Simulation summary

Calculations on BaOsF6 (R-3) with DFT-r2SCAN yield a mean Bader effective charge Q_B of Ba of 1.79 e, a mean Bader effective charge Q_B of Os of 2.34 e and a mean Bader effective charge Q_B of F of -0.69 e.

With DFT-r2SCAN, we obtain for BaNd2Ti3O10 (Cmcm) a mean Bader effective charge Q_B of Ba of 1.63 e, a mean Bader effective charge Q_B of Nd of 2.24 e, a mean Bader effective charge Q_B of Ti of 2.32 e and a mean Bader effective charge Q_B of O of -1.31 e.

Calculations on orthorhombic CuYbCeTe3 (No. 63) with r2SCAN+rVV10 yield a mean Bader effective charge Q_B of Ce of 1.63 e, a mean Bader effective charge Q_B of Yb of 1.49 e, a mean Bader effective charge Q_B of Cu of 0.12 e and a mean Bader effective charge Q_B of Te of -1.08 e.

With r2SCAN+rVV10, we obtain for triclinic LiI7 (No. 2) a mean Bader effective charge Q_B of Li of 0.90 e and a mean Bader effective charge Q_B of I of -0.13 e.

Calculations on MgRuAl4 (Pmma) with DFT-r2SCAN yield a mean Bader effective charge Q_B of Mg of 1.55 e, a mean Bader effective charge Q_B of Ru of -4.35 e and a mean Bader effective charge Q_B of Al of 0.70 e.

With DFT-r2SCAN, we obtain for Fr3KCd2F9 (P-3m1) a mean Bader effective charge Q_B of Fr of 0.94 e, a mean Bader effective charge Q_B of K of 0.89 e, a mean Bader effective charge Q_B of Cd of 1.56 e and a mean Bader effective charge Q_B of F of -0.76 e.

With DFT-r2SCAN, we obtain for V6CrFe (C2/m) a mean Bader effective charge Q_B of V of 0.23 e, a mean Bader effective charge Q_B of Cr of -0.35 e and a mean Bader effective charge Q_B of Fe of -1.04 e.

With DFT-r2SCAN, we obtain for Pr2PdGa12 (P4/nbm) a mean Bader effective charge Q_B of Pr of 1.44 e, a mean Bader effective charge Q_B of Pd of -0.96 e and a mean Bader effective charge Q_B of Ga of -0.16 e.

With DFT-r2SCAN, we obtain for monoclinic InPd2Ba3 (No. 14) a mean Bader effective charge Q_B of Ba of 1.09 e, a mean Bader effective charge Q_B of Pd of -1.42 e and a mean Bader effective charge Q_B of In of -0.44 e.

With DFT-r2SCAN, we obtain for orthorhombic HgPd3Mg2 (No. 65) a mean Bader effective charge Q_B of Mg of 1.59 e, a mean Bader effective charge Q_B of Pd of -0.96 e and a mean Bader effective charge Q_B of Hg of -0.31 e.

With r2SCAN+U, we obtain for orthorhombic IrMn2O6 (No. 58) a mean Bader effective charge Q_B of Mn of 1.98 e, a mean Bader effective charge Q_B of Ir of 1.92 e and a mean Bader effective charge Q_B of O of -0.98 e.

With DFT-r2SCAN, we obtain for monoclinic Cu2Pt8Mn (No. 12) a mean Bader effective charge Q_B of Mn of 1.12 e, a mean Bader effective charge Q_B of Pt of -0.25 e and a mean Bader effective charge Q_B of Cu of 0.43 e.